First-principles data

| compound | space group | case | method | remark | result |
|---|---|---|---|---|---|
| amorphous In-Ga-Zn-O (In:Ga:Zn = 2:1:3) | - | O atom (bonded to 3 In and 1 Ga; 3.38 Å from the defect) at an O vacancy holding one H (charge +1; as H on metal; the missing O was bonded to 1 Ga and 3 Zn; nearest metals Zn at 1.8 Å, Zn at 2.0 Å, Zn at 2.3 Å, Ga at 2.9 Å and Zn at 3.4 Å) | r²SCAN | not checked against measurements; a learned potential made the glass; without the cell's charged background, about 0.2 eV higher per unit of positive charge; with the core hole its sign may differ | O 1s BE shift (initial state only) vs. mean O BE of the defect-free film 0.11 eV; O 1s BE shift (initial state only, same atom, defective minus pristine) -0.04 eV |
| reaction CH4* → CH3* + H* on Ni-terminated δ-Ni2Si(100) (axes b < a < c) precovered with 7.6 CH3 per nm² | - | 1.05 nm² surface supercell | r2SCAN+rVV10//rev-vdW-DF2 | the same calculation in rev-vdW-DF2 missed its lab check on clean surfaces' barriers; the layer rearranges into a higher form than its reference, and a lower one may exist; the search may have missed a lower arrangement of the layer | transition-state energy relative to the adsorbed reactant 1.77 eV; reverse barrier referenced to the products adsorbed separately 0.29 eV; E_a,app (from the gas-phase reactant) 1.64 eV; change in transition-state energy from the clean surface, with both energies relative to the gas 1.14 eV |
| single Mo adatom on Al(111) with Pd in a quarter of its top layer | - | - | r2SCAN+rVV10 | the adatom is partly embedded, or the surface buckles under it; functionals disagree on its spin; the added element's arrangement is assumed | energy change for site exchange with a surface atom -1.958 eV |
| amorphous In-Ga-Zn oxide (In:Ga:Zn = 4:1:1) | - | O atom (bonded to 3 In and 1 Zn; 2.83 Å from the defect) at an O vacancy (charge 0; the missing O was bonded to 2 In, 1 Ga and 1 Zn; nearest metals Zn at 1.7 Å, Ga at 1.7 Å, In at 2.4 Å, In at 2.4 Å and Ga at 3.3 Å) | LAK on r2SCAN geometries | such values missed their lab check; a learned potential made the glass | C_Q (e²qQ/h) of ¹⁷O 3.78 MHz |
| titanium | #194 | interstitial lithium diffusion | RPBE on r2SCAN geometries | not checked against measurements; a lower path may be missing | transition-state solution energy of Li, highest saddle, vs. elemental bulk Li 2.87 eV |
| carbon | #227 | substitutional indium dopant, charge +1, spin 1, about C3v symmetry, nucleus: C with 4 C at 1.51 to 1.55 Å, 2.27 Å from the atom with the most spin, mean of 3 alike | HSE | - | A_iso(¹³C) 9.84 MHz; ¹³C anisotropic hyperfine parameter b (A∥ = a + 2b) 2.33 MHz; N↑ − N↓ in the atom's Voronoi cell 0.032 electrons; integrated s spin density inside the atomic PAW sphere 0.003 electrons; PAW-sphere p spin population of the atom 0.022 electrons |
| Hhfac (enol tautomer)/clean Ta(110) | - | not dissociated, surface concentration 0.81E14 cm-2 | rev-vdW-DF2 | the same calculation in r2SCAN+rVV10 missed its lab check | energy of adsorption, negative when adsorption is favorable -3.89 eV |
| clean Co(0001) surface | - | O atom (bonded to H, and to 3 Co of the surface) of intact adsorbed OH, surface coverage 1.19 nm⁻² | RPBE ΔSCF on r2SCAN+rVV10 geometries | - | O 1s core-level binding energy relative to E_F (calibrated against one experimental peak) 531.67 eV |
| wurtzite GaN | P63mc | interstitial Mo, charge +1, spin 1/2, about C3v symmetry, nucleus: Ga with 4 N at 1.92 to 2.00 Å and 1 Mo at 2.69 Å, 2.69 Å from the atom with the most spin, mean of 3 alike | PBEsol on HSE06 geometries | - | N↑ − N↓ in the atom's Voronoi cell 0.007 electrons |
| diffusion of the Mo self-interstitial along the coincidence interface of tetragonal MoSi2(110) with N-terminated TiN(111) | - | surface cell ratio 4:9, misorientation 0.1°, ε1 = 0.9% and ε2 = 0.6% in TiN | RPBE | the same calculation in r2SCAN missed its lab check; an idealized interface | E_m along [-111] 2.86 eV; migration activation energy in-plane, at right angles to [-111] 2.86 eV; migration barrier along the easiest direction, referenced to bulk 1.60 eV; migration barrier in the easiest direction minus the bulk's, plus the segregation energy -5.74 eV |
| Ni(CH2CHCH2)2* dissociation to Ni(CH2CHCH2)* and CH2CHCH2* on Ni–Si-terminated NiSi(111) with an adlayer of 7.8 Ni atoms nm⁻² | - | 1.16 nm² surface supercell | harmonic transition-state theory on rev-vdW-DF2 | this method missed its lab check on clean surfaces' barriers; an adsorbed state may be short-lived; the barrier may be far too high, as the path may not begin at the reactant's lowest pose; may be too fast, as any rise to the separated fragments isn't counted | log10(k_1/s⁻¹), forward step, T = 200 °C 8.7; log10(k_1/s⁻¹), forward step, T = 300 °C 9.4; log10(k_1/s⁻¹), forward step, T = 400 °C 9.9 |
| non-crystalline Ga-Zn oxide of metal composition Ga:Zn = 1:2 | - | O atom (neighbours Ga at 1.86 Å (which has 5 O), Zn at 1.96 Å (4 O), Zn at 2.00 Å (3 O); 3.05 Å from the defect) at interstitial H (charge -1; as H on metal; nearest metals Zn at 1.7 Å, Zn at 1.8 Å, Zn at 2.7 Å, Zn at 3.0 Å and Zn at 3.3 Å) | HSE06 ΔSCF on r2SCAN geometries | not checked against measurements; a learned potential made the glass; usually not the lowest form at this charge; includes a lasting rearrangement of the glass; without the cell's charged background, about 0.2 eV higher per unit of positive charge | O 1s core-level shift (CLS) from the mean O binding energy in the pristine film -0.60 eV |
| pseudomorphic Si0.5Ge0.5 on Si(001) | - | Si atom (bonded to 4 Si at 2.34 to 2.60 Å; 2.1 Å from the defect's centre; 7.7 Å into the Si0.5Ge0.5 from the other interface) at a Ge vacancy (charge -2; 7.8 Å into the Si0.5Ge0.5 from the interface) in a stack | PBEsol ΔSCF on HSE06 geometries | atoms' shifts narrowly missed their lab check; one small model of the interface; the frozen core made Si's shifts 12% too large in test molecules | Si 2p XPS peak shift towards higher binding energy from the mean peak position inside defect-free Si0.5Ge0.5 -0.66 eV; initial-state (IS) core-level shift ΔE_IS of Si 2p, with the mean binding energy inside the defect-free Si0.5Ge0.5 taken as zero -0.53 eV; core-hole screening term in the silicon 2p photoemission shift from the mean line inside the Si0.5Ge0.5 before the defect is introduced -0.13 eV |
| GaP | F-43m | Si on Ga's site at the Ga core of the 90° Shockley partial, Burgers vector 1/6⟨112⟩, line along ⟨110⟩, glide plane (111), core structure: glide set, with the double-period reconstruction, one defect per 15.4 Å of line | HSE06 on r2SCAN geometries | the same calculation in r2SCAN missed its lab check in Si; includes the potential of a charged line, which depends on the cell | dislocation binding energy for a Fermi level 0.75 eV above the valence band maximum, positive if attractive 0.77 eV; dislocation binding energy for a Fermi level 1.72 eV above the valence band maximum, positive if attractive 0.77 eV |
| breakup of surface-bound (CH3)2NNH2 into adsorbed N(CH3)2 and NH2 fragments on the (111) face of iridium already carrying 2.9 PF3 per square nanometer | - | 1.03 nm² surface supercell | optB88-vdW//rev-vdW-DF2 | the same calculation in rev-vdW-DF2 missed its lab check on clean surfaces' barriers | transition-state energy relative to the adsorbed reactant 0.21 eV; change in transition-state energy from the clean surface, with both energies relative to the gas -0.18 eV |
| Si | Fd-3m | interstitial Be at the Frank partial of interstitial type, Burgers vector 1/3⟨111⟩, line along ⟨110⟩, fault plane (111), core structure: 5/7 ring, with every atom fourfold, one defect per 15.4 Å of line | dielectric-dependent r2SCAN hybrid on r2SCAN geometries | the same calculation in r2SCAN missed its lab check | defect–dislocation binding energy at midgap E_F, q = 0 at the core and q = +1 in the bulk, positive for attraction 1.24 eV |
| unsupported 6-cation-layer (111) slab cleaved from ferroelectric o-ZrO2 (Pca21) | - | P_s ∥ c, OH⁻-covered positive face and H⁺-covered negative face (1 each), 2 Y on Zr and 1 V_O per 46 Å² cell, dopants in the surface cation layer under the OH⁻ | PBEsol on r2SCAN+rVV10 geometries | the same calculation in r2SCAN+rVV10 missed its lab check; includes a lasting rearrangement of the host | Y seg. energy vs. mid-slab position (favourable when negative) -0.948 eV per Y |
| CH3CCH3 adsorbed on the Al-terminated Ni2Al3(10-11) surface | - | - | optB88-vdW//rev-vdW-DF2 | the same calculation in rev-vdW-DF2 missed its lab check | ΔE_form (ref. CH4(g) and H2(g)) 1.53 eV |
| amorphous Al2O3 film on amorphous InGaZn4O7 | - | Zn atom (bonded to 3 O at 1.86 to 1.93 Å; 2.6 Å from the defect's centre; 1.1 Å into the amorphous InGaZn4O7 from the interface) at an O vacancy (charge +2; 2.2 Å into the amorphous InGaZn4O7 from the interface) in a stack | r2SCAN ΔSCF on HSE06 geometries | atoms' shifts narrowly missed their lab check; one small model of the interface | Zn 2p chemical shift from the average binding energy in the bulk-like region of the amorphous InGaZn4O7 in the absence of the defect 1.56 eV |
| tetragonal strontium titanium trioxide | - | aluminum–hydrogen complex (Al_Ti–H_i), charge 0, C1 but nearly Cs symmetry, local vibrational mode: the 3rd highest of 3, a bend or wag of H across its bond to O | r²SCAN | the perfect host has unstable modes in r2SCAN; may lie within the host's longitudinal optical band | ¹⁶O → ¹⁸O isotope shift of the harmonic frequency for a nearby O atom -5.3 1/cm |
| β-Si3N4(0001) with 6.0 × 10¹⁴ NH2/cm² and 6.0 × 10¹⁴ NH/cm² | - | etch step (*N)2(*NH)Si(OH) + H2O(g) + H2O(g) → (*N)(*NH)Si(OH)2 + *NH + H2O(g) (H2O breaking the Si-N back bond (to *N), with a second H2O as the proton's relay), 1.50 nm² supercell | HSE06-D3(BJ)//r2SCAN+rVV10 | not checked against measurements | coadsorption energy E_coads of both reactant molecules (negative = bound) -1.02 eV; energy of the separated products relative to the separated reactants 1.00 eV; E(separated products) − E(separated reactants) at the best site found 0.20 eV; energy change on forming the adsorbed products from the separated reactants 0.69 eV |
| gas-phase dissociative ionization e⁻ + Co(EtCp)F → CoF + EtCp⁺ + 2 e⁻ | - | - | r2SCAN-D4//ωB97X-D3(BJ) | not checked against measurements; a ground state's spin is unsure | thermochemical onset at 0 K 11.30 eV |
| non-crystalline In-Zn oxide of metal composition In:Zn = 1:2 | - | Zn atom (bonded to 4 O; 3.57 Å from the defect) at interstitial H (charge -1; as H on metal; nearest metals In at 1.8 Å, Zn at 1.9 Å, Zn at 2.1 Å, In at 2.9 Å and In at 2.9 Å) | HSE06 on r2SCAN geometries | such values missed their lab check; a learned potential made the glass; usually not the lowest form at this charge | QCC C_Q for Zn-67 -15.2 MHz |
| the aqueous cleavage of the Al-N bond of AlCl2(H2O)-NH2 (a cluster model of AlN) by water | - | 3 further explicit waters, in pure water, hydrolysis | LC-ωPBE-D3(BJ)/SMD//B3LYP-D4 | this method missed its lab check; the change with temperature is unreliable; the metal has fewer neighbors than in many solids, so may react far more easily than its film; the metal may hold too few waters; ωB97M-V's barriers on metals are below measured ones | log10(k_Eyring/s⁻¹) per bond at 80 °C in pure water 6.5; log10(k_Eyring/s⁻¹) per bond at 160 °C in pure water 6.4 |